First-principles data

DFT (r2SCAN) gives CaPd5P (P4/mmm) a nearest neighbours (Pd–P) of 2.42 Å and a nearest neighbours (Ca–Pd) of 2.81 Å. r²SCAN+rVV10 shifted to the HSE06 gap predicts that C13H10Br2N2 (C2/c) has a refractive index at 589 nm (at 5° from c) of 1.69, a refractive index at 589 nm (along b) of 1.80 and a refractive index at 589 nm (nearly perpendicular to the bc plane) of 2.07. DFT (r2SCAN) gives BeEuRbF6 (P2_1/m) a formation energy of -3.67 eV per atom. r²SCAN+rVV10 predicts that SnBaAs (P4/nmm) has a width of hyperbolic range of 0.52 eV and a mean interband ε2 from 800 to 2500 nm of 4.9. DFT (r2SCAN) gives LaSc2Mg (Immm) a net magnetic moment of 0.00 μB per atom. r²SCAN+rVV10 predicts that Sr8PtN4 (R-3m) has a sunlight absorbed by an opaque piece of 72 %, a daylight through a 10 nm film of 57 %, a width of hyperbolic range of 0.00 eV and a mean interband ε2 from 800 to 2500 nm of 6.1. DFT (r2SCAN) predicts that Pt4Sc4Y3 (Immm) has an elastic constant (C11) of 129 GPa, an elastic constant (C12) of 87.4 GPa, an elastic constant (C13) of 92.8 GPa, an elastic constant (C22) of 112 GPa, an elastic constant (C23) of 80.3 GPa and an elastic constant (C33) of 141 GPa. DFT (r2SCAN) predicts that GaPdV2 (P4/mmm) has a states at the Fermi level of 0.47 per eV per atom. r²SCAN+rVV10 predicts that Ga2CuSe3Br (Cm) has a volume of 24.1 Å³ per atom. r²SCAN+U gives IrScFeO6 (P-31c) a field gradient Vzz (Fe) of 0.66 ×10²¹ V/m², a field gradient's asymmetry (Fe) of 0.00, a field gradient Vzz (Sc) of 1.26 ×10²¹ V/m², a field gradient's asymmetry (Sc) of 0.00, a quadrupole coupling size (Sc) of 6.70 MHz and a highest NQR line (Sc) of 1.43 MHz. DFT (r2SCAN) gives TmRu2Ge2 (I4/mmm) a formation energy of -0.69 eV per atom. DFT (r2SCAN) gives Pt5PdNi2 (P1) a formation energy of -0.02 eV per atom. DFT (r2SCAN) gives TaNb14Zn (P4/mmm) a colour CIELAB (L*) of 84, a colour CIELAB (a*) of 3, a colour CIELAB (b*) of 9 and a colour CIELAB (C*) of 10. r²SCAN+rVV10 gives C11H9ClN4OS2 (P-1) an electrons per atom (filled shells, N 2p) of 3.4, a band centre from the valence band top (filled shells, N 2p) of -4.75 eV, an electrons per atom (filled shells, S 3p) of 3.8, a band centre from the valence band top (filled shells, S 3p) of -3.60 eV, an electrons per atom (filled shells, Cl 3p) of 5.1 and a band centre from the valence band top (filled shells, Cl 3p) of -3.46 eV. r²SCAN+rVV10 shifted to the HSE06 gap gives C14H18O6 (P-1) a refractive index at long wavelengths of 1.68, an electronic permittivity of 2.83, a refractive index at 589 nm of 1.71, a birefringence at long wavelengths of 0.258, a birefringence at 589 nm of 0.284 and a Abbe number of 31. DFT (r2SCAN) gives NaCl-type manganese mononitride a net magnetic moment of 0.00 μB per atom.